DFT results

formula; symmetry; case; functional; remark; result
Ge(100)-(2×1):H with one H bonded to each Ge of every dimer; -; "band of the wag of CH2 bonded to C and N (mixed with the umbrella of CH3 bonded to C; one mode per cell) at the reacting site after the step Ge-H* + Hf(NEtMe)4 → Ge-NEtMe* + HfH(NEtMe)3, cell area 1.3 nm²"; rev-vdW-DF2; "not checked against measurements; the product may have lower forms"; infrared intensity (per cell, field normal to the surface) 3.6 km/mol
missing C atom near the SiO2/4H-SiC(1-100) interface; -; 4-fold Si-coordinated site in 4H-SiC, 2.0 Å away from interface 1; TASK; "one site in one model; the defect moves or rebonds away from this site; includes a wider rearrangement of the stack; the same calculation in HSE06 missed its lab check"; effective correlation energy U (charge +1) 0.32 eV
aluminum (111) surface with a quarter of its top-layer atoms replaced by ruthenium; -; -; r2SCAN+rVV10; the added element's arrangement is assumed; work function 4.26 eV
4H-carborundum; P63mc, no. 186; titanium–scandium complex (TiSi–ScSi), 4H polytype, charge 0, spin 1/2, on the quasi-cubic site of Si and the quasi-cubic site of Si, about C1 symmetry, nucleus: C with 4 Si at 1.87 to 1.90 Å, 2.8 Å from the atom with the most spin, the lower in isotropic coupling's size of 2 such; PBEsol on HSE06 geometries; -; "isotropic ¹³C hyperfine coupling a 7.31 MHz; axial ¹³C hyperfine coupling b (A∥ = a + 2b) 6.13 MHz; net spin on the atom (in its Voronoi cell) 0.057 electrons"
amorphous 1:1:4 indium-gallium-zinc oxide; -; "O atom (neighbours Ga at 1.84 Å (which has 3 O), Ga at 1.86 Å (4 O), Zn at 2.02 Å (4 O); 2.68 Å from the defect) at an O vacancy holding one H (charge 0; as H on metal; the missing O was bonded to 2 Ga and 2 Zn; nearest metals Ga at 1.8 Å, Zn at 1.8 Å, Zn at 2.5 Å, Ga at 2.6 Å and Zn at 3.3 Å)"; DFT-r2SCAN; "not checked against measurements; a learned potential made the glass; it may ionize in a larger cell; this form is never the stable one in HSE06"; "isotropic ¹⁷O hyperfine coupling -56.4 MHz; principal ¹⁷O hyperfine value (smallest in size) -43.5 MHz; principal ¹⁷O hyperfine value (middle in size) -43.8 MHz; principal ¹⁷O hyperfine value (largest in size) -82.0 MHz"
fluorinated (0001)-oriented alpha-phase Al2O3, fluorine areal density 15.3×10¹⁴ cm⁻²; -; "ligand transfer F* + TiCl4 → Cl* + TiFCl3, which hands Cl to a top Al atom (originally bonded to 3 O and 3 F; already with 1 Cl in place of as many F), 1.37 nm² surface cell"; ωB97M-V//r2SCAN+rVV10; "not checked against measurements; a surface atom is also pulled from its site; the product has a lower form"; "reaction energy (from the separated reactants to the separated products) 2.22 eV; desorption energy of the gaseous product 0.68 eV"
gas-phase dissociation MnCp(CO)(NH3)⁺ → MnCp(CO)⁺ + NH3; -; -; ωB97M-V//ωB97X-D3(BJ); "not checked against measurements; a ground state's spin is unsure"; dissociation energy at 0 K 1.37 eV
iridium(IV) oxide; P42/mnm, no. 136; V_Ir–He complex, nearest neighbors of He: 6 O; DFT-r2SCAN; -; "Bader charge of He -0.02 e; Bader volume of He 5.3 Å³"
interfacial Ar in the Cu(111)/Si3N4(0001) coincidence interface (beta polymorph of Si3N4); -; solute coverage 1 atom per 0.50 nm², 9:1 coincidence cell, 0° rotation, Si3N4 strained -0.3% and -0.3%; DFT-r2SCAN; "not checked against measurements; an idealized interface, with no sites tried inside the Si3N4; the conductor would break within itself first; the fracture surfaces are metastable; includes a transfer of charge that parted faces wouldn't have"; free-surface segregation energy from a substitutional site in bulk Cu (negative if bound) (solute on the Si3N4 fracture surface) -6.07 eV
amorphous Ga-Zn-O with Ga:Zn = 5:1; -; "Ga atom (bonded to 4 O; 3.14 Å from the defect) at an O vacancy (charge 0; the missing O was bonded to 3 Ga; nearest metals Ga at 1.5 Å, Ga at 1.6 Å, Ga at 2.2 Å, Ga at 3.1 Å and Zn at 3.5 Å)"; DFT-r2SCAN; "not checked against measurements; a learned potential made the glass; with the core hole its sign may differ"; "initial-state Ga 1s binding-energy shift (relative to its element's mean in the defect-free film) 0.10 eV; initial-state Ga 1s binding-energy shift (relative to the same atom without the defect) 0.07 eV"
Ag interstitial near the amorphous HfO2/amorphous InGaZn4O7 interface; -; 3.7 Å from interface 2 on the a-InGaZn4O7 side, q = +5: 4 O neighbours, q = +1: 3 O + 3 Zn neighbours; DFT-r2SCAN; "one site in one model; the glass itself may hold the carrier; includes a wider rearrangement of the stack; involves a charge at which the stack's own anions bond to each other; the defect moves or rebonds away from this site; its depth differs with its charge"; transition level above valence band of amorphous InGaZn4O7 (+3/+1) 0.17 eV
amorphous 1:4:1 indium-gallium-zinc oxide; -; "Ga atom (neighbours O at 1.85, 1.86, 1.92 and 2.00 Å; nearest metal In at 3.15 Å; 2.06 Å from the defect) at an O vacancy (charge +1; the missing O was bonded to 3 Ga; nearest metals Ga at 1.8 Å, Ga at 2.1 Å, Ga at 3.0 Å, Zn at 3.1 Å and Ga at 3.5 Å)"; LAK on r2SCAN geometries; "a learned potential made the glass; this form is never the stable one in HSE06"; "net s spin on the atom (in its PAW sphere) 0.009 electrons; net p spin on the atom (in its PAW sphere) 0.007 electrons; net d spin on the atom (in its PAW sphere) 0.007 electrons"
Si(100)-(2×1):Cl with Cl–Si–Si–Cl dimers; -; "B atom (in BH3; bonded to 3 H, and to 2 Si of the surface) of reacted BH3 (inserted into a surface Si-Si bond), adsorbate coverage of 0.85 per nm²"; r2SCAN ΔSCF on r2SCAN+rVV10 geometries; "not checked against measurements; other products may be lower"; "core-level B 1s binding-energy shift (relative to B bonded to 3 H in gaseous BH3) -4.07 eV; initial-state part of the B 1s shift (relative to B bonded to 3 H in gaseous BH3) -0.02 eV; final-state (screening) part of the B 1s shift (relative to B bonded to 3 H in gaseous BH3) -4.05 eV"
polar orthorhombic hafnium dioxide; Pca21, no. 29; fluorine–carbon complex (FO–CO), charge +2, spin 1/2, on the O site with 3 Hf at a mean 2.10 Å and the O site with 3 Hf at a mean 2.10 Å, about C1 symmetry, nucleus: O with 4 Hf at 2.12 to 2.23 Å, 4.61 Å from the atom with the most spin; PBEsol on HSE06 geometries; the electron may be partly the host's own; "isotropic ¹⁷O hyperfine coupling a -7.93 MHz; axial ¹⁷O hyperfine coupling b (A∥ = a + 2b) -1.70 MHz; quadrupole coupling eQVzz/h of ¹⁷O -1.52 MHz; net spin on the atom (in its Voronoi cell) 0.011 electrons"
Ga3AlP4; P-43m; Na on Ga's site, an ordered alloy; DD-RSH-CAM; -; "transition level above valence band (0/-1) 0.55 eV; transition level below conduction band (0/-1) 1.83 eV; transition level above valence band (-1/-2) 0.87 eV; transition level below conduction band (-1/-2) 1.51 eV"
amorphous SiO2 on amorphous InGaZnO4 (model 2); -; "Si atom (bonded to 3 O at 1.59 Å and 1 Cl at 2.12 Å; bonded to the added Cl; 1.8 Å into the amorphous SiO2 from the interface) at an O vacancy with added Cl (charge +1; 0.4 Å into the amorphous SiO2 from the interface) in a stack"; HSE06 ΔSCF; "atoms' shifts narrowly missed their lab check; one small model of the interface; includes a wider rearrangement of the stack; the frozen core made Si's shifts 12% too large in test molecules"; core-level Si 2p binding-energy shift (relative to the same atom without the defect) 0.85 eV